Calculated properties

At the HSE06 level, a manganese interstitial defect (Mn$_{i}$) in ordered Hf$_{0.5}$Zr$_{0.5}$O$_{2}$ [P$\bar{1}$, no. 2] (an ordered alloy, with the pure elements as reservoirs) (remark: a lower state may be missing; a hybrid suits this metal reservoir poorly; not checked against measurements) shows a defect formation energy at mid-gap of 0.47 eV, a thermodynamically stable charge state at E$_{F}$ = E$_{VBM}$ + E$_{g}$/2 of 2 e, a defect formation energy of the +4 charge state for E$_{F}$ at the valence band edge of -7.48 eV, a defect formation energy of the +3 charge state for E$_{F}$ at the valence band edge of -7.23 eV, a defect formation energy of the +2 charge state for E$_{F}$ at the valence band edge of -4.98 eV and a defect formation energy of the +1 charge state for E$_{F}$ at the valence band edge of -0.99 eV.
At the r²SCAN with HSE06 band edges level, a substitutional scandium impurity at the barium site (Sc$_{Ba}$) in tetragonal BaTiO$_{3}$ [P4mm, no. 99] (with the pure elements as reservoirs) (remark: the perfect host is probably unstable at 0 K; not checked against measurements) shows a defect formation energy at mid-gap of -0.97 eV and a thermodynamically stable charge state at E$_{F}$ = E$_{VBM}$ + E$_{g}$/2 of 1 e.
At the HSE06 level, a substitutional iridium impurity at the tungsten site (Ir$_{W}$) in WO$_{3}$ [P2$_{1}$/c, no. 14] (with the pure elements as reservoirs) (remark: a hybrid suits this metal reservoir poorly; not checked against measurements) shows a defect formation energy at mid-gap of 7.63 eV, a thermodynamically stable charge state at E$_{F}$ = E$_{VBM}$ + E$_{g}$/2 of -1 e, a defect formation energy of the +3 charge state for E$_{F}$ at the valence band edge of 5.84 eV, a defect formation energy of the +2 charge state for E$_{F}$ at the valence band edge of 5.99 eV, a defect formation energy of the +1 charge state for E$_{F}$ at the valence band edge of 6.83 eV and a defect formation energy of the 0 charge state for E$_{F}$ at the valence band edge of 7.69 eV.
At the HSE06 level, a substitutional niobium impurity at the aluminum site (Nb$_{Al}$) in luzonite Ga$_{0.75}$Al$_{0.25}$As (an ordered alloy, with the pure elements as reservoirs) (remark: a hybrid suits this metal reservoir poorly; not checked against measurements) shows a defect formation energy at mid-gap of 2.04 eV, a thermodynamically stable charge state at E$_{F}$ = E$_{VBM}$ + E$_{g}$/2 of 0.00 e, a defect formation energy of the +1 charge state for E$_{F}$ at the valence band edge of 1.65 eV and a defect formation energy of the 0 charge state for E$_{F}$ at the valence band edge of 2.04 eV.
At the r²SCAN with HSE06 band edges level, a substitutional iridium impurity at the silicon site (Ir$_{Si}$) in ZrSiO$_{4}$ [I4$_{1}$/amd, no. 141] (with the pure elements as reservoirs) (remark: not converged with the cell's size; not checked against measurements) shows a defect formation energy at mid-gap of 10.13 eV and a thermodynamically stable charge state at E$_{F}$ = E$_{VBM}$ + E$_{g}$/2 of 0.00 e.
According to r²SCAN+rVV10 with HSE06 band edges, a substitutional germanium impurity at the tellurium site (Ge$_{Te}$) in Bi$_{3}$SbTe$_{6}$ [R$\bar{3}$m, no. 166] (an ordered alloy, on the 6c site with 3 Bi neighbours at a mean 3.07 Å, in the growth that favours it most, with chemical potentials relative to the elements of 0 eV for Ge and -0.22 eV for Te) (remark: not checked against measurements) has a defect formation energy at mid-gap of 1.48 eV.
At the HSE06 level, Sc on Cd's site in wurtzite CdSe [P63mc] (with the pure elements as reservoirs) (remark: a hybrid suits this metal reservoir poorly; not checked against measurements) shows a defect formation energy at mid-gap of -2.67 eV, a thermodynamically stable charge state at E$_{F}$ = E$_{VBM}$ + E$_{g}$/2 of 1 e and a defect formation energy of the +1 charge state for E$_{F}$ at the valence band edge of -3.46 eV.
According to r²SCAN with HSE06 band edges, interstitial Co in Al8SbAs7 [F-43m] (an ordered alloy, with the pure elements as reservoirs) (remark: a lower state may be missing; not checked against measurements) has a defect formation energy at mid-gap of 1.39 eV and a thermodynamically stable charge state at E$_{F}$ = E$_{VBM}$ + E$_{g}$/2 of 1 e.